DFT results

Q: What does DFT-r2SCAN give for an O atom (bonded to 1 Ga and 2 Zn; 3.23 Å from the defect) at interstitial H (charge -1; as H on metal; nearest metals Zn at 1.7 Å, Zn at 1.7 Å, Ga at 3.3 Å, Zn at 3.5 Å and In at 3.7 Å) in low-density amorphous InGaZnO4 (5.53 g/cm³) (remark: not checked against measurements; a learned potential made the glass; usually not the lowest form at this charge; without the cell's charged background, about 0.2 eV higher per unit of positive charge; with the core hole its sign may differ)?
A: The initial-state oxygen 1s core-electron binding energy minus its mean value in the film without defects is -0.07 eV and the change in the atom's initial-state O 1s binding energy on introducing the defect is 0.25 eV.

Task: estimate the r2SCAN on HSE06 geometries result for the Ag_Si defect in alpha-quartz silicon(IV) oxide (space group P3221) (charge 0, spin 1/2, about C2 symmetry, nucleus: O with 1 Si at 1.61 Å and 1 Ag at 1.89 Å, 2.83 Å from the atom with the most spin, mean of 2 alike) (remark: HSE06, which gave the structure, may spread the hole too far; in a test radical the isotropic part was over 25% off the all-electron value).
Answer: isotropic ¹⁷O HFCC -10.5 MHz and electron–nuclear dipolar coupling constant T for ¹⁷O (A∥ = A_iso + 2T) 7.20 MHz